Compound & Case & Theory & Remark & Arrhenius activation energy referenced to the adsorbed state at 250 °C [eV] & log10[k(250 °C)/s⁻¹] for the adsorbed precursor state reacting & log10 of the reaction probability per impingement at T = 250 °C \\
\hline
clean ruthenium (0001) surface & reaction [C6H13S]* + Ru(tmm)(CO)3 → [C6H13S]Ru(tmm)(CO)2* + CO (Ru(tmm)(CO)3 = tricarbonyl(trimethylenemethane)ruthenium) at a full inhibitor layer of hexanethiol (bound by HexSH → C6H13S* + ½ H2; 5.7 per nm²), at a gas pressure of 10 Pa, in a 1.57 nm² simulation cell & transition-state theory on rev-vdW-DF2//r²SCAN+rVV10 & not checked against measurements; a higher saddle may lie on the way; from a constrained structure, not a true saddle; with estimated vibrations & 2.80 & -14.5 & -30.7 \\